Computed values

* NbZrCN (Pmm2): GGA-PBEsol lowest optical phonon frequency at Γ (imaginary shown as negative) 167.5 cm-1, electron-phonon coupling parameter 0.308, mean free path le of conduction electrons at 300 K 10.68 nm
* tetragonal Al1 Ga4 N5 (I-4m2): r²SCAN lowest optical phonon frequency at Γ (imaginary shown as negative) 133.2 cm-1, lattice thermal conductivity (κxx + κyy + κzz)/3 at 300 K 114.9 W/mK, phonon thermal conductivity perpendicular to the c-axis at 300 K 133.1 W/mK, orientation-averaged phonon thermal conductivity at 300 K for isotopically pure material 129.5 W/mK
* tetragonal Ge2 Hf1 Ta2 Zr1 (I4mm): PET-OMAD-S (machine-learned potential) lowest optical phonon frequency at Γ (imaginary shown as negative) 92.54 cm-1
* rhombohedral cadmium telluride (R3m): r²SCAN lowest optical phonon frequency at Γ (imaginary shown as negative) 18.62 cm-1
* hexagonal S1 Se1 Tl1 Y1 (P-6m2), uniaxially strained by -3.6% along [0001], zero transverse strain: GGA-PBEsol lowest optical phonon frequency at Γ (imaginary shown as negative) 41.44 cm-1, average electronic part of the relative permittivity 8.440, static refractive index n(0) averaged over directions 2.905, linear birefringence (e-ray index minus o-ray index) 0.120
* tetragonal Ti1 W1 (P4/nmm): r²SCAN lowest optical phonon frequency at Γ (imaginary shown as negative) 126.6 cm-1
* Fr2AgSbBr2Cl4 (I4/mmm): PET-MAD-S 1.6 (machine-learned potential) lowest optical phonon frequency at Γ (imaginary shown as negative) 26.25 cm-1
* orthorhombic Ge3 S2 Se2 Sn1 (Cmmm): PET-MAD-S 1.6 (machine-learned potential) lowest optical phonon frequency at Γ (imaginary shown as negative) -162.0 cm-1